First-principles data

formula; symmetry; case; theory; remark; result
the gas-phase protolysis TaBr5 + (CH3)3CNH2 → Ta((CH3)3CNH)Br4 + HBr; -; -; r²SCAN-D4//ωB97X-D3(BJ); the same calculation in ωB97M-V missed its lab check on activation energies; activation enthalpy at 298 K (from separated reactants, singlet path) 30.8 kJ/mol
Si; -; Cu_i defect, charge 0, spin 1/2, about Td symmetry, nucleus: Si with 4 Si at 2.35 to 2.36 Å, 9.73 Å from the atom with the most spin, mean of 12 alike; HSE; "probably depends on the cell's size; the isotropic part lacks core polarization"; "principal ²⁹Si hyperfine value (smallest in size) -3.11 MHz; principal ²⁹Si hyperfine value (middle in size) -3.30 MHz; principal ²⁹Si hyperfine value (largest in size) -4.05 MHz"
InGaZnO4; P2/m; Zn on Ga's site next to a vacancy of O, Ga and Zn ordered in rows, charge 0, spin 1/2, on the O site with 2 Ga and 2 Zn at a mean 1.99 Å, about Cs symmetry, nucleus: Zn with 4 O at 1.97 to 2.12 Å, part of the defect, 3.35 Å from the atom with the most spin; HSE; "this charge is never the stable one; the isotropic part lacks core polarization"; "isotropic ⁶⁷Zn hyperfine coupling a 58.6 MHz; axial ⁶⁷Zn hyperfine coupling b (A∥ = a + 2b) 3.70 MHz"
reaction SiH2I2* → SiH2I* + I* on Ru/Si-terminated CsCl-type RuSi(110) precovered with 12.3 F per nm²; -; slab area 0.97 × 10⁻¹⁴ cm² per cell; r²SCAN+rVV10//rev-vdW-DF2; "the same calculation in rev-vdW-DF2 missed its lab check on clean surfaces' barriers; the layer has a lower arrangement that the search missed; the surface itself rearranges; counts from the reactant's rearranged layer; the top may be too high, as its layer is in a higher form than the reactant's; may include a further rebuilding of the surface; only an estimate, as no saddle converged; it binds differently on the clean surface; the clean surface's value is doubtful; further bonds break past the saddle"; energy of the transition state less that on the clean surface, both relative to the gas 2.64 eV
4H-SiC(000-1), with one H on each top C atom, after replacing 12.2 H per nm² by I; -; removal of one surface atom as CI4(g), 0.98 nm² cell; RPBE//r²SCAN+rVV10; "not checked against measurements; a rebuilt layer, which a real surface needn't reach; an upper bound; on the hexagonally stacked one of this polytype's two terraces"; removal energy (at the easiest site found, with any ligands taken from the surface) 4.16 eV
Gd,F-codoped polar orthorhombic HfO2 (Pca2₁) with Gd on 12.5% of cation sites and F on 6.25% of anion sites; -; stress-free, single Hf28Gd4O60F4 special quasirandom structure, collective polarization reversal through the nonpolar tetragonal intermediate; r²SCAN+rVV10; "this method missed its lab check; real films switch at far lower fields"; "intrinsic coercive field from the path's steepest slope (forward) 18.4 MV/cm; intrinsic coercive field from the path's steepest slope (backward) 13.9 MV/cm"
Ge dangling bond (backed by three O) with added OH near the interface of nitrided GeO2 on Ge(001); -; within non-crystalline GeO2, 5.1 Å from interface no. 1; r²SCAN; "one site in one model; the defect moves or rebonds away from this site; the site was built around H, so may be tight; a lower structure may be missing; not checked against measurements"; "binding energy (positive if bound) relative to a free OH radical (Fermi level at the VBM of Ge) 4.38 eV; binding energy (positive if bound) relative to a free OH radical (Fermi level at mid-gap of Ge) 4.51 eV"
Ag segregated to the coincidence interface between Ru(0001) and Si-terminated 3C-SiC(111); -; one solute atom per 0.76 nm², with SiC strained 1.4% and 1.4% to fit a 4:3 surface-cell match at 30° rotation; r²SCAN; "this method missed its lab check; an idealized interface, with no sites tried inside the SiC; includes a transfer of charge that parted faces wouldn't have"; "Rice-Wang change in the work of separation per solute atom (negative if embrittling) (solute on the SiC fracture surface) -0.81 eV; change in the work of separation per area (solute on the SiC fracture surface) -0.17 J/m²"